| Compound | Symmetry | System | Theory | Result |
|---|---|---|---|---|
| TiVGaN (titanium vanadium gallium nitride) | P63mc, #186 | no spin | r2SCAN | density 6.23 g/cm³; cohesive energy 5.33 eV/atom; states at Fermi level 0.586 per eV per atom |
| YScSe3 (yttrium scandium selenide) | Cmcm, #63 | - | r2SCAN+rVV10 | density 5.26 g/cm³; energy above competing phases 2 meV/atom; cohesive energy 5.41 eV/atom |